Simulation summary

N occupying the oxygen site in a-InGaZnO<sub>4</sub> (first coordination shell of the O site before defect formation: Ga 1.85 Å, Zn 2.05 Å, In 2.16 Å, In 2.55 Å) was studied in HISS (remark: a learned potential made the glass; not checked against measurements, and a related check on crystals missed; a single hole may be bound too weakly; one site in one model), where its effective correlation energy U equals 0.43 eV.

interstitial C at the interfaces of SiO<sub>2</sub> with both polar surfaces of 4H-SiC (amorphous SiO<sub>2</sub> on 4H-SiC(000-1) (C face), interface no. 2, 2.2 Å from the interface into the SiO<sub>2</sub>, coordinated by 2 O + 1 Si at q = +2 and by 1 O + 2 Si at q = -2) was studied in DFT (r2SCAN) (remark: one site in one model; includes a wider rearrangement of the stack; the same calculation in HSE06 missed its lab check), where its effective correlation energy U (charge +1) equals 0.22 eV, its effective correlation energy U (charge 0) equals 2.19 eV and its effective correlation energy U (charge -1) equals 1.02 eV.